Computed values

At the rev-vdW-DF2 level, BiP2SbTe6 (space group Cm) shows an E_f of 0.02 eV atom⁻¹.
According to r2SCAN, SnSi4Ge4C (space group Cm) has a V/N of 19.9 Å³ per atom.
According to PBEsol, ZrNbFeCo3 (space group R3m) (remark: doubtful) has a highest spin magnetic moment among all atomic sites of 1.633 Bohr magnetons.
At the r2SCAN level, a silicon atom occupying a sulfur lattice site (Si_S) (3-fold site) in chalcostibite copper antimony disulphide (space group Pnma) (1 in 16) shows an a of 6.116 Å, a b lattice parameter of 3.753 Å, a lattice parameter c of 14.60 Å, an average distance from the dopant site to its 3 nearest neighbors of 2.433 Å and a ΔV_atom/V_atom of -0.283 %.
According to r2SCAN, dihafnium silicide (Hf2Si) (space group P-62m) has a bulk modulus of 145 GPa.
At the PBEsol level, CSi3Sn (space group Imm2) shows a V/N of 18.2 Å³ per atom.
According to TASK, a copper atom occupying a hafnium lattice site (Cu_Hf) in cotunnite hafnium dioxide (space group Pnma) (25% Cu) has a net magnetic moment of the simulation cell (spin only) of 1.056 Bohr magnetons and a highest spin magnetic moment among all atomic sites of 0.426 Bohr magnetons.
At the optB88-vdW level, the (11-20) surface of PdAg intermetallic (space group P-6m2) (7.0 Å film) (remark: doubtful: it includes the strain energy of another functional's geometry) shows a surface energy γ of 1.46 J m-2.